First-principles data

1. initially clean Cu(111) surface with H at a coverage of 18.2 × 10¹⁴ cm⁻², recoil ejection of Cu from the surface, kick along the outward normal to the Cu atom, which has 9 Cu-Cu and 3 Cu-H bonds to the surface and lies 0.85 Å below the highest atom, 0.66 nm² cell at 0 K, one trajectory after a recoil of 5.688 eV: r²SCAN molecular dynamics magnetic moment within the Cu's atomic spheres (at 13.95 fs) 0.00 μB, magnetic moment within the Cu's atomic spheres (at 24.95 fs) 0.00 μB, magnetic moment within the Cu's atomic spheres (at 38.15 fs) 0.00 μB, magnetic moment within the Cu's atomic spheres (at 53.55 fs) 0.00 μB, magnetic moment within the Cu's atomic spheres (at 71.15 fs) 0.00 μB, magnetic moment within the Cu's atomic spheres (at 93.15 fs) 0.00 μB